AgAsS (Pnma), (010) surface, ending in AgAsS over AgAsS, from the bulk band edges | r²SCAN | ionization energy 5.01 eV
monoclinic BaLaBi2S6 (P2_1/c), (001) face, outermost layer Bi (out of BiS), subsurface S, S (out of BiS), Ba, S, LaS, S, Bi, S, S, Bi, S, LaS, S, Ba and BiS | r2SCAN+rVV10 | outward relaxation of surface Bi atoms relative to the slab center 0.05 angstrom